Computed values

crystal	space group	case	method	remark	result
solid Ga(C5H7O3)3 (C5H7O3 has SMILES COC(=O)C=C(C)[O-])	-	hypothetical P-1 molecular crystal with 2 formula units in the primitive cell, packing taken from the Al analog	r²SCAN+rVV10//rev-vdW-DF2	the same calculation in rev-vdW-DF2 missed its lab check on differences between like compounds; melting and decomposition are ignored; a very soft mode may overstate the entropy and pressure	log10(p_vap/Pa) at 25 °C -5.3; log10(p_vap/Pa) at 75 °C -1.6; log10(p_vap/Pa) at 125 °C 1.1; log10(p_vap/Pa) at 175 °C 3.2; T_sub(P_vap = 1 Torr) 421 K
a-InGaZnO (In:Ga:Zn = 10:1:1)	-	O atom (bonded to 2 In and 1 Zn; 2.89 Å from the defect) at an O vacancy with one H 2.6 Å away (charge -1; as H on metal; the missing O was bonded to 3 In; the metals nearest to the vacant site are In at 1.9 Å, In at 2.2 Å, In at 2.3 Å, In at 2.9 Å and Zn at 3.2 Å)	DFT-r2SCAN	not checked against measurements; a learned potential made the glass; it may ionize in a larger cell; metals trap two of the electrons, and in HSE06 such forms are almost never as stable as charge +1; without the cell's charged background, about 0.2 eV higher per unit of positive charge; with the core hole its sign may differ	initial-state oxygen 1s core-electron binding energy minus its mean value in the film without defects -0.24 eV; initial-state O 1s core-level binding energy shift relative to the same atom in the defect-free structure 0.08 eV
the gas-phase reaction HfCp2Cl2 + cyclo[NHSiH2NHSiH2] → Hf(NHSiH2NHSiH2(cyclo[CHCHCHCHCH]))CpCl2	-	second reactant: a molecular model of a silazane ring of two Si; surface modeled: silicon nitride	PW6B95-D3(BJ)//ωB97X-D3(BJ)	not checked against measurements; another of the model's groups binds in the highest saddle, which may lie too low; a structure keeps a stray imaginary mode; part of the path wasn't followed, so the barrier may be higher	ΔH‡ (298 K, singlet path, vs. separated reactants) 64.0 kJ mol⁻¹
MoC	P-6m2	V migration by the vacancy mechanism, on Mo's site, paired with a vacancy of Mo	RPBE on r²SCAN geometries	not checked against measurements	vacancy–solute binding energy, positive for attraction 0.11 eV